Calculated properties

crystal	space group	case	method	remark	result
ScTiP	P4/nmm	-	HSE06 hybrid DFT	-	N(E) within ~0.2 eV of E$_{F}$ 0.664 states/eV per atom
MgNi2Zn3	P6/mmm	on the lattice of MgPd2Zn3	rev-vdW-DF2	-	N(E) within ~0.2 eV of E$_{F}$ 0.462 states/eV per atom; maximum spin magnetic moment on a single atom 0.000 μB
LaTi$_{2}$Ir$_{2}$	I4/mmm	-	DFT (PBEsol)	-	N(E) within ~0.2 eV of E$_{F}$ 0.943 states/eV per atom; VRH shear modulus G 33.44 GPa; aggregate Young's modulus Y (VRH) 93.26 GPa; C$_{11}$ 193.9 GPa; C$_{12}$ 126.4 GPa; C$_{13}$ 122.2 GPa
Mo$_{4}$Si$_{2}$CN	P$\bar{3}$m1	-	optB86b-vdW	-	N(E) within ~0.2 eV of E$_{F}$ 0.817 states/eV per atom
HfZrGe	P4/nmm	-	BEEF-vdW	-	N(E) within ~0.2 eV of E$_{F}$ 0.661 states/eV per atom
MoRh$_{2}$	Immm	-	DFT-LDA	-	N(E) within ~0.2 eV of E$_{F}$ 1.087 states/eV per atom; average Fermi velocity 3.830 10⁵ m/s
Ca$_{3}$Pt$_{2}$Au	P4/mmm	-	r2SCAN meta-GGA	-	N(E) within ~0.2 eV of E$_{F}$ 0.338 states/eV per atom
Au$_{2}$AgSn$_{2}$	P$\bar{3}$m1	constrained to the Pd$_{2}$AgSn$_{2}$ lattice	AM05	doubtful	N(E) within ~0.2 eV of E$_{F}$ 0.334 states/eV per atom
Zr$_{2}$NbCo$_{2}$	Immm	+3.6% (001) biaxial strain	HSE06 hybrid DFT	-	N(E) within ~0.2 eV of E$_{F}$ 0.603 states/eV per atom; E$_{strained}$ − E$_{unstrained}$ 36.11 meV atom⁻¹; ⟨σ$_{∥}$⟩ (tension positive) 9.204 GPa
TaPd$_{6}$Al	P4/mmm	-	DFT (PBEsol)	-	N(E) within ~0.2 eV of E$_{F}$ 0.119 states/eV per atom; VRH shear modulus G 99.61 GPa; aggregate Young's modulus Y (VRH) 258.3 GPa; C$_{11}$ 311.3 GPa; C$_{12}$ 165.7 GPa; C$_{13}$ 162.4 GPa
MgRu$_{2}$ZnGa$_{2}$	P$\bar{3}$m1	-	DFT (PBEsol)	-	N(E) within ~0.2 eV of E$_{F}$ 0.460 states/eV per atom; VRH shear modulus G 44.36 GPa; aggregate Young's modulus Y (VRH) 121.2 GPa; C$_{11}$ 277.8 GPa; C$_{12}$ 124.6 GPa; C$_{13}$ 74.25 GPa
Zr$_{2}$CO	R$\bar{3}$m	uniaxially strained by -0.5% along [0001]	r2SCAN meta-GGA	-	N(E) within ~0.2 eV of E$_{F}$ 0.279 states/eV per atom; average Fermi velocity 6.884 10⁵ m/s; isotropically averaged Drude plasma energy 5.845 eV; intraband plasma frequency ω$_{p}$ (E ∥ ab) 6.699 eV; c-axis Drude plasma frequency 3.570 eV; orientation-averaged ρλ product 12.41 10⁻¹⁶ Ω m²